## B2H6 on rutile-phase SnO2(110) bearing 4.7 singly coordinated OH and 4.7 bridging OH per nm², coverage 0.78 per nm², intact
rev-vdW-DF2//r2SCAN+rVV10 results
remark: not checked against measurements; depends on the slab's thickness
adsorption energy (negative if bound): -0.27 eV